Simulation summary

GaAs, As-Te pair (As_Ga–Te_As), charge 0, spin 1/2, about C3v symmetry, nucleus: As with 4 Ga at 2.44 to 2.45 Å, 5.53 Å from the atom with the most spin, mean of 3 alike; PBEsol on HSE06 geometries; quadrupole coupling eQVzz/h of ⁷⁵As: -10.4 MHz; net spin on the atom (in its Voronoi cell): 0.013 electrons
Zn2SnO4 [P4122], Mg on Sn's site, with the pure elements as reservoirs; r2SCAN with HSE06 band edges (remark: not checked against measurements); formation energy with Fermi level in mid gap: 1.21 eV; most stable charge with Fermi level in mid gap: -1 e
Ge(111) with one H on each top Ge atom, etch step (*Ge)SiH3 + H(g) → *Ge• + SiH4(g) (H• breaking the last Si-Ge back bond, from the Si side), cell area 1.25 nm²; HSE06-D3(BJ)//r2SCAN+rVV10 with a ωB97M-V cluster correction (remark: r2SCAN+rVV10 missed its lab check on barriers; no saddle was found; semilocal DFT tends to lower or remove radicals' barriers); overall barrier (largest rise from any state to a later one, desorption included): 0.23 eV
Cl on a Sc site at the metastable structure of the coincident-site interface of Al3Sc(111) with wurtzite AlN(000-1) (N termination), areal solute density 1/1.16 nm⁻², commensurate 4:13 surface cells, θ = 13.9°, ε(AlN) = 3.2%, 3.2%; r2SCAN (remark: not checked against measurements; an idealized interface, with no sites tried inside the AlN; the clean interface may be only metastable; the conductor would break within itself first; the fracture surfaces are metastable; includes a transfer of charge that parted faces wouldn't have); free-surface segregation energy from a substitutional site in bulk Al3Sc (negative if bound) (solute on the AlN fracture surface): -4.07 eV
HfN [Fm-3m], He hopping between interstitial positions; RPBE + harmonic transition-state theory on rescaled r2SCAN geometries and vibrations (remark: not checked against measurements; most of the impurity would be trapped at vacancies, so a measured diffusivity would be lower); log10 of the diffusivity in m²/s (100 °C): -19.6; log10 of the diffusivity in m²/s (400 °C): -13.6; log10 of the diffusivity in m²/s (800 °C): -10.8; activation energy of diffusion (Arrhenius slope at 400 °C): 0.99 eV; log10 of the diffusion prefactor D0 in m²/s (400 °C): -6.2
reaction HfCp2Cl2(g) + SiHCl3(g) + 7 H2(g) → HfSi(s) + 5 C2H4(g) + 5 HCl(g); rev-vdW-DF2 (remark: this method missed its lab check, putting depositions too far uphill); electronic reaction energy: 5.64 eV; reaction free energy with each gas at 1 bar (200 °C): 4.68 eV; reaction free energy with each gas at 1 bar (300 °C): 4.35 eV; reaction free energy with each gas at 1 bar (400 °C): 4.05 eV
pristine (110) surface of rutile TiO2, ordered monolayer of the amine C18H39N (R-NH2 → RNH2*, R = octadecyl); optB88-vdW on rev-vdW-DF2 geometries (remark: this kind of calculation missed its lab check; sensitive to the slab's thickness; at one density or more, not every molecule is bonded to the surface); packing density with the lowest energy per molecule (out of 2.61, 3.49 and 5.23): 2.61 molecules/nm²
β-Si3N4 [P63/m], Hf on Si's site next to a vacancy of N, on the N site with 3 Si neighbours at a mean 1.73 Å, net spin 1 μB at charge 0 and 0 μB at charge -1; HSE06 + one-dimensional multiphonon theory (remark: other routes probably dominate; such values missed their lab check badly, and real capture can be far faster); direct multiphonon capture cross-section at 150 K (hole capture at charge -1): 4.4e-24 cm²; direct multiphonon capture cross-section at 450 K (hole capture at charge -1): 3.2e-23 cm²; direct multiphonon capture coefficient at 300 K (hole capture at charge -1): 9.7e-17 cm³/s; activation energy of the capture cross-section near 300 K (hole capture at charge -1): 0.06 eV
thermal ALD of ZrAl3 on Al-terminated D023-ZrAl3(110) from ZrF4, then Al(CH3CH(CH2)CH3)3, doses: 10 Pa for 2 s then 100 Pa for 10 s, with 5 s purges; a mean-field microkinetic model on rev-vdW-DF2 (worse than guessing on published processes) (remark: this model missed its lab check; the cycles deposit an excess of the co-reactant's metal, off the film's composition; the co-reactant alone keeps depositing its own metal; the outcome rests on a by-product's vapour pressure, which is very unsure); net Al growth per cycle (300 °C): 2.8e+06 atoms/nm²; net Zr growth per cycle (300 °C): 0.79 atoms/nm²
uncoated RuO2(110) substrate, ordered monolayer of the alcohol C8H18O (R-OH → RO* + H*, R = octyl, H* on a surface anion), areal density 5.1 nm⁻², 2-molecule supercell; optB88-vdW on rev-vdW-DF2 geometries (remark: not checked against measurements; r2SCAN+rVV10's magnetism here may be an artefact; protons moved, so the layer isn't quite the equation's product; without spin, though the layer may be magnetic); reaction energy per molecule (from the uncoated surface and the gas, negative if favourable): -2.33 eV
Ru(acac)3 on the Zn-covered Ru(0001) surface (Zn coverage 15.7 nm⁻²), 1.59 nm² cell, acac: acetylacetonate; rev-vdW-DF2 (remark: this method missed its lab check on clean surfaces; it binds differently on the clean surface); change in adsorption energy from the clean surface (positive if weaker): 2.59 eV
HBr on the α-Al2O3(0001) facet, hydroxylated with 5.1 terminal and 5.1 bridging OH per nm², adsorbed as the whole molecule, 0.73 per square nanometre; HSE06-D3//r2SCAN+rVV10 (remark: not checked against measurements; at best metastable, as a reacted form is lower in r2SCAN+rVV10); adsorption energy (negative if bound): -0.31 eV
AlAs, Mo incorporated on the Al sublattice (Mo_Al); HSE06; zero phonon line (hole capture at charge 0): 1.13 eV; relaxation energy (hole capture at charge 0): 0.26 eV; mean phonon energy (hole capture at charge 0): 34 meV; lower bound on the Huang Rhys factor (hole capture at charge 0): 7.6; classical barrier to nonradiative capture (hole capture at charge 0): 0.75 eV; emission peak if radiative (hole capture at charge 0): 0.88 eV
aqueous half-reaction [Cu(NH3)3(H2O)3]³⁺ + e⁻ ⇌ [Cu(NH3)3(H2O)2]²⁺ + H2O; r2SCAN-D4/SMD//B3LYP-D4 with 12 explicit outer waters (remark: the method's mean absolute error on like measurements is 0.30 V); standard reduction potential vs SHE: 1.74 V
ZrCp(NMe2)3 adsorbed on hydroxylated rutile SnO2(110), with 4.7 terminal OH and 4.7 bridging OH per nm², adsorbed as the whole molecule, 0.78 per square nanometre; r2SCAN+rVV10 (remark: not checked against measurements; the gap nearly closes, so it's sensitive to the cell and method; depends on the slab's thickness; at best metastable, as a reacted form is lower in r2SCAN+rVV10); adsorption energy (negative if bound): -0.97 eV
gaseous AlMe2(SiCl3), name: dimethyl(trichlorosilyl)aluminium; binary-encounter-Bethe (BEB) theory on G0W0 levels//ωB97X-D3(BJ) (remark: not checked against measurements); electron energy at the peak of the ionization cross section: 66 eV